Computed values

crystal; space group; functional; real part of the dielectric constant at a wavelength of 633 nm; imaginary dielectric function ε2(633 nm)
ZrNiGa intermetallic; No. 189; r²SCAN; 11; 34
Cu3InTe4; P-4m2; r²SCAN+rVV10; 2.9; 4.0
TiMoZn4 intermetallic; No. 216; r²SCAN; 2.0; 26
Tm2Au intermetallic; No. 62; r²SCAN; -0.39; 20
Ba2Au2AsP; No. 187; r²SCAN+rVV10; 14; 10
Mg8InBi6 intermetallic; No. 148; r²SCAN+rVV10; 20; 13
CaYAl4 intermetallic; No. 216; r²SCAN; 4.9; 27
Y2Ni2Zn15 intermetallic; No. 166; r²SCAN; -7.4; 19